| Formula | Symmetry | Case | Theory | Remark | Mean radial displacement of the defect's first coordination shell (positive outward) [Å] | Largest displacement magnitude among host-lattice atoms [Å] |
|---|---|---|---|---|---|---|
| monoclinic Co2Mn3O8 | C2/m, monoclinic | neutral vacancy on the manganese sublattice (site 1 of 2), 26-atom cell | HSE06 hybrid DFT | - | 0.217 | 0.386 |
| monoclinic ordered Sn0.5Ge0.5Te | C2, monoclinic | neutral vacancy on the tin sublattice (site 3 of 3), 36-atom cell | r2SCAN meta-GGA | - | 0.002 | 0.331 |
| monoclinic MoPAs | C2/m, monoclinic | neutral antisite molybdenum on the arsenic sublattice, 36-atom cell | r2SCAN meta-GGA | - | -0.021 | 0.103 |
| Mn3AuN | Pm-3m | neutral N vacancy, 35-atom cell | r2SCAN meta-GGA | not the ground state | -0.017 | 0.030 |
| monoclinic Ga5Al7 | C2/m, monoclinic | neutral vacancy on the gallium sublattice (next to 8 Al and 4 Ga), 36-atom cell | r2SCAN meta-GGA | - | -0.051 | 0.173 |
| tetragonal PtAg5 | P4/mmm, tetragonal | neutral vacancy on the platinum sublattice, 24-atom cell | r2SCAN meta-GGA | - | -0.045 | 0.074 |
| tetragonal HfZrCN | I-4m2, tetragonal | neutral vacancy on the nitrogen sublattice, 32-atom cell | r2SCAN meta-GGA | - | 0.082 | 0.098 |
| Rb5Hg19 | I4/m | neutral Rb vacancy (16-fold site), 24-atom cell | r2SCAN meta-GGA | - | -0.041 | 0.129 |